We ran r2SCAN+rVV10 on CaFe2O4-type BaHo$_2$O$_4$ and found that its energy of formation is -3.71 eV/atom.
We ran r2SCAN on ScRhSb [F$\bar{4}$3m, no. 216] and found that its energy of formation is -1.05 eV/atom.
We ran r2SCAN+rVV10 on Ba5YO6 [C2/m] and found that its energy of formation is -2.93 eV/atom.
We ran r2SCAN on TaW$_5$ [Cmmm, no. 65] and found that its energy of formation is -0.08 eV/atom.
We ran r2SCAN+rVV10 on Bi$_{24}$RhSb$_7$S$_{48}$ [P1, no. 1] and found that its energy of formation is -0.38 eV/atom.
We ran r2SCAN on silicocarnotite-type Ca$_3$Y$_2$Si$_3$O$_{12}$ and found that its energy of formation is -3.46 eV/atom.
We ran r2SCAN on calcite-type MgCO$_3$ and found that its energy of formation is -2.22 eV/atom. Experimentally, it has a formation enthalpy of -2.3069 eV/atom (298 K).
We ran r2SCAN+rVV10 on Ca$_2$Bi [I4/mmm, no. 139] and found that its energy of formation is -0.94 eV/atom.
We ran r2SCAN+rVV10 on Ti2Se [P4/nmm] (no spin) and found that its energy of formation is -0.86 eV/atom.
When ZnAlPS [R3m, no. 160] is calculated with r2SCAN, the energy of formation is -0.87 eV/atom.
We ran r2SCAN on Sr$_2$Zn$_3$ [Immm, no. 71] and found that its energy of formation is -0.24 eV/atom.
We ran r2SCAN on Bi$_{15}$Sc$_{16}$RuO$_{48}$ [R3, no. 146] and found that its energy of formation is -2.50 eV/atom.